Simulation summary

We ran HSE06 on trigonal K3Cl2I (P-3m1) and found that its enthalpy of formation is -1.94 eV per atom.

We ran HSE06+D3(BJ) on trigonal InGeTe3 (P-31m) (remark: doubtful: it includes the strain energy of another functional's geometry) and found that its enthalpy of formation is -0.23 eV per atom.

We ran HSE06 on tetragonal GaRh2YSi (P4/nmm) (remark: doubtful: it includes the strain energy of another functional's geometry) and found that its enthalpy of formation is -1.18 eV per atom.

We ran r2SCAN on Au6Sn3Bi (Cmc21) and found that its enthalpy of formation is -0.01 eV per atom.

We ran r2SCAN+rVV10 on hexagonal CuRu (P-6m2) (remark: doubtful: it includes the strain energy of another functional's geometry) and found that its enthalpy of formation is 0.34 eV per atom.

We ran HSE06 on tetragonal ZnPd2Fe (P4/mmm) (remark: doubtful: it includes the strain energy of another functional's geometry) and found that its enthalpy of formation is -0.51 eV per atom.

When Cu2HfSe3 (P21/m) is calculated with r2SCAN+D3(BJ)-ATM, the enthalpy of formation is -0.81 eV per atom.

Experiment gives PbO2 (tetragonal, P42/mnm) a formation enthalpy of -277.4 kJ/mol, or -0.9584 eV/atom (298 K). When tetragonal lead dioxide (PbO2) (I4/m) is calculated with PBEsol, the enthalpy of formation is -0.87 eV per atom.